a Pd₂B(010)/BaSnO₃(100) junction was studied in r2SCAN+rVV10, where its closest atomic contact across the interface equals 2.23 angstrom and its interface dipole potential step ΔV equals 0.0577 eV.
the In₀.₂₅Ga₀.₇₅As₀.₆₈₇₅Sb₀.₃₁₂₅/AlAsSb (Sb content 50%) heterojunction, coherently strained to (001)-oriented InP was studied in HSE06+SOC, where its conduction band offset of the second layer with respect to the first layer equals 0.637 eV, its valence band offset of the first layer with respect to the second layer equals 0.380 eV, its computed E_g(first layer) equals 0.550 eV and its computed E_g(second layer) equals 1.57 eV.
a LuMg(100)/CaSe(100) junction was studied in r2SCAN+rVV10, where its closest atomic contact across the interface equals 2.79 angstrom and its interface dipole potential step ΔV equals 0.933 eV.
a SnO₂(100)/RuSi(110) stack was studied in r2SCAN+rVV10 with HSE06 band edges, where its valence band offset of the film with respect to the substrate equals -2.82 eV and its conduction band offset of the film with respect to the substrate equals -0.667 eV.
Co3Ni5 in P2/m was studied in r2SCAN, where its crystallographic density D_x equals 9.22 g cm⁻³, its formation energy with respect to competing phases equals 17 meV atom⁻¹, its cohesive energy E_c equals 4.68 eV per atom and its electronic DOS g(E_F) equals 0.89 per eV per atom.
P6/mmm ThNi2(10-11) on Pmc21 AlGaN2(010) [wurtzite (10-10)] was studied in r2SCAN+rVV10, where its closest atomic contact across the interface equals 2.31 angstrom and its interface dipole potential step ΔV equals -0.917 eV.
Within HSE06+SOC, the GaAs/Zn₀.₈₁₂₅Mg₀.₁₈₇₅S₀.₁₈₇₅Se₀.₈₁₂₅ heterojunction, coherently strained to (110)-oriented GaAs (remark: this method failed a lab check: barrier for electrons) is found to have a conduction band offset of the second layer with respect to the first layer of 0.0971 eV.
Fm-3m NaCl(100) on I-42d AgAlSe2(101) was studied in r2SCAN+rVV10, where its separation work equals 0.272 J/m2, its closest atomic contact across the interface equals 2.29 angstrom and its interface dipole potential step ΔV equals -0.973 eV.
a CdCl₂(0001)/MgAl₂Se₄(0001) stack was studied in r2SCAN+rVV10 with HSE06 band edges, where its valence band offset of the film with respect to the substrate equals -3.44 eV and its conduction band offset of the film with respect to the substrate equals -0.537 eV.
Within r2SCAN+rVV10, Im-3m Li(100) on Pm-3m VIr3(100) is found to have a separation work of 3.42 J/m2, a closest atomic contact across the interface of 2.56 angstrom and a CPD of -2.13 eV.
Fm-3m KF(100) on Fd-3m La2Zr2O7(110) was studied in r2SCAN+rVV10 with HSE06 band edges, where its valence band offset of the film with respect to the substrate equals -2.15 eV and its conduction band offset of the film with respect to the substrate equals 0.698 eV.
Within r2SCAN+rVV10 with HSE06 band edges, a CaSe(100)/BaCu₂Se₂(100) stack is found to have a valence band offset of the film with respect to the substrate of -0.687 eV and a conduction band offset of the film with respect to the substrate of 0.469 eV.
Within r2SCAN+rVV10, a MgBr₂(0001)/K₂HgO₂(110) junction, fit 2 is found to have a separation work of 0.196 J/m2, a closest atomic contact across the interface of 3.42 angstrom and an interface dipole potential step ΔV of -0.0393 eV.
Within r2SCAN+rVV10 with HSE06 band edges, I4/mcm W2B(001) on P4/nmm WO3(001) (remark: this method failed a lab check: a barrier's change between two metals on one substrate) is found to have an n-type Schottky barrier height of -1.10 eV and a p-type Schottky barrier height of 2.76 eV.
Mg2HfInB4 in P-6m2 was studied in r2SCAN, where its formation enthalpy equals -0.46 eV per atom.
a GdAlO₃(001)/SrMg₂N₂(101̄1) junction was studied in r2SCAN+rVV10, where its separation work equals 0.947 J/m2, its closest atomic contact across the interface equals 1.97 angstrom and its interface dipole potential step ΔV equals 1.11 eV.
Fm-3m RbCl(100) on Immm RbO(011) was studied in r2SCAN+rVV10, where its separation work equals 0.272 J/m2, its closest atomic contact across the interface equals 3.12 angstrom and its interface dipole potential step ΔV equals 0.601 eV.
a WTe₂(001)/AlN(112̄0) junction, fit 3 was studied in r2SCAN+rVV10, where its closest atomic contact across the interface equals 3.02 angstrom and its interface dipole potential step ΔV equals -0.258 eV.
the Ge/InGaP (In content 31.25%) heterojunction, coherently strained to (110)-oriented Ge was studied in HSE06+SOC (remark: this method failed a lab check: barrier for electrons), where its conduction band offset of the second layer with respect to the first layer equals 0.244 eV.
Within r2SCAN+rVV10 with HSE06 band edges, a WS₂/Mo₀.₇₅W₀.₂₅Se₂ van der Waals heterostructure is found to have a conduction band offset of the top layer with respect to the bottom layer of -0.0434 eV.
Within r2SCAN+U, Ba₂CuO₃ in Immm, no. 71 is found to have a K_0 of 91 GPa.
Within a dielectric-dependent hybrid+SOC, β-Al0.5Ga1.5O3/β-Al1.25Ga0.75O3 on β-Ga2O3(010) is found to have a conduction band offset of the second layer with respect to the first layer of 0.795 eV, a computed E_g(first layer) of 5.44 eV and a computed E_g(second layer) of 6.37 eV.
Within r2SCAN+rVV10, a ZnO(0001)B/Li₂O(111) junction, fit 2 is found to have a separation work of 1.67 J/m2, a closest atomic contact across the interface of 1.83 angstrom and an interface dipole potential step ΔV of -0.466 eV.
a PdCoO₂(011̄2)/rhombohedral CuAlO₂(011̄2) junction was studied in r2SCAN+rVV10, where its closest atomic contact across the interface equals 1.87 angstrom and its interface dipole potential step ΔV equals 0.606 eV.
Within r2SCAN, ZnCr₅Se₈ in F4̄3m, no. 216 is found to have a maximum magnetic moment on an individual atom of 3.42 μ_B, a magnetic polarization J of 0.63 T, an absolute value of the spin polarization at E_F of 100 % and an energy of the lowest non-ferromagnetic order relative to the ferromagnetic state of 18 meV per magnetic atom.
Within r2SCAN+rVV10 with HSE06 band edges, a KZnF₃(110)/SnO₂(100) stack is found to have a valence band offset of the film with respect to the substrate of -0.718 eV and a conduction band offset of the film with respect to the substrate of 2.81 eV.
Nb₃N₂ in R3̄c, no. 167 (partner: GaN(10-10)) was studied in r2SCAN+rVV10, where its r2SCAN+rVV10 work of adhesion to GaN(101̄0) equals 3.55 J/m2, its adhesion-to-cohesion ratio for contact with GaN(101̄0) at the r²SCAN-rVV10 level equals 0.66 and its γ_int with GaN(101̄0) (r2SCAN+rVV10) equals 1.24 J/m2.
P63/mmc Ru(10-10) on I4/mmm Sr2TiO4(001) was studied in r2SCAN+rVV10 with HSE06 band edges (remark: this method failed a lab check: a barrier's change between two metals on one substrate), where its n-type Schottky barrier height equals 0.402 eV and its p-type Schottky barrier height equals 3.13 eV.
Within HSE06 with r2SCAN's spin-orbit shift, a PtTeS/Mo₀.₅W₀.₅Se₂ van der Waals heterostructure (remark: unreliable, as it has next to no gap) is found to have a computed E_g(bottom layer) of 1.76 eV and a computed E_g(top layer) of 1.23 eV.
Within r2SCAN, the interface between Os and Si(111) is found to have a specific interfacial energy of 1.00 J/m2.
Within r2SCAN, the Ca₂HfZrO₆(101) surface in P4₂/n, no. 86 is found to have a γ_surf of 1.36 J/m2.
Within r2SCAN+rVV10, P63mc CdS(0001)A on C2/c Bi2Se3O10(100) is found to have a separation work of 0.770 J/m2, a closest atomic contact across the interface of 2.25 angstrom and an interface dipole potential step ΔV of -1.16 eV.